Computed values

## orthorhombic LiCaBi (Pnma, orthorhombic), (100) surface, 3.8 Å thick layer
HSE12s results
calculated lowest direct bandgap: 1.310 eV